First-principles data

KPbIO6 in P312 by DFT-HSE06 → magnetic moment 0.00 μB/atom
Dy2Rh3In in P-3m1, trigonal by DFT-r2SCAN → electron-phonon resistivity at 300 K along the direction of highest conductivity 16.89 μΩ cm
Hf3AlN in Cmcm, orthorhombic by DFT-r2SCAN → shear modulus μ 107 GPa, tensile modulus 264 GPa; vs experimental value: Hf3AlN (phase not stated): shear modulus = 100 GPa (ceramic), Young's modulus = 246 GPa (ceramic)
ε-InSe by strained cells' stresses (r2SCAN+rVV10) → AMSET input longitudinal modulus 48 GPa
Na6Hf2O7 in C2/c, monoclinic, temperature: 300 by Boltzmann equation in r2SCAN → average κL at 300 K (BTE, r2SCAN) 3.15 W/mK, smallest principal value of the lattice thermal conductivity tensor at 300 K calculated with the r²SCAN functional 2.75 W/mK, ratio of κL in the most conductive direction to that in the least conductive at 300 K (Boltzmann transport, r²SCAN) 1.28, mean relative phonon linewidth at 300 K (BTE, r2SCAN) 2.23 %, proportion of κL due to wave-like phonon tunnelling at 300 K (Boltzmann equation, r2SCAN) 15.75 %
Mn2Ir in Cmcm, orthorhombic by DFT-r2SCAN → site magnetic moment (max.) 3.68 μ_B, volume magnetization μ0M 0.00 T, Fermi-level spin polarization magnitude 0.00 %, ferromagnetic stabilization energy relative to the lowest competing magnetic order -331 meV per magnetic atom
Hf2SnC MAX phase by DFT-r2SCAN → bulk modulus B 147 GPa; vs experimental value: bulk modulus = 169 GPa (MAX phase)
wurtzite-derived Mg2SbN3 in Cmc2_1, orthorhombic by DFT-r2SCAN → κph,a (300 K, r2SCAN BTE) 38.36 W/mK, BTE-calculated b-direction phonon thermal conductivity κph at 300 K in r2SCAN 38.98 W/mK, lattice contribution to the c-axis thermal conductivity at 300 K from Boltzmann transport theory at the r2SCAN level 47.82 W/mK, thermal-conductivity-weighted median phonon mean free path at 300 K from r2SCAN BTE calculations 279.3 nm, r2SCAN-BTE orientationally averaged lattice thermal conductivity at 300 K in the isotopically pure limit 43.24 W/mK, fractional four-phonon contribution to the inverse lifetime of heat-carrying phonons at 300 K from Boltzmann transport theory at the r2SCAN level 2.3 %